Simulation summary

| Formula | Symmetry | Case | Functional | ¹³C isotropic hyperfine parameter a_iso [MHz] | Axial component b of the carbon-13 hyperfine tensor (A∥ = a + 2b) [MHz] | Spin density integrated over the atom's Voronoi cell [electrons] |
|---|---|---|---|---|---|---|
| carbon | Fd-3m, No. 227 | substitutional sulfur impurity complexed with a substitutional sulfur impurity, charge +1, spin 1/2, about C2h symmetry, nucleus: C with 4 C at 1.52 to 1.56 Å, 2.91 Å from the atom with the most spin, mean of 4 alike | PBEsol on HSE06 geometries | 13.9 | 0.49 | 0.004 |